Formula & System & Functional & Remark & Backward reaction barrier [eV] \\
\hline
Si(100)-(2×1):Cl with one Cl on each dimer atom & etch step (*Ge)2(*SiCl)SiCl + Cl(g) → (*Ge)(*SiCl)SiCl2 + *Ge• (Cl• breaking the Si-Ge back bond, from the Si side; Ge in place of two of the site's Si neighbours), 1.18 nm² slab cell & HSE06-D3(BJ)//r2SCAN+rVV10 & this method missed its lab check on barriers; its electronic state is in doubt; semilocal DFT tends to lower or remove radicals' barriers; the saddle covers only part of the step; the saddle may be that of another motion & 1.32 \\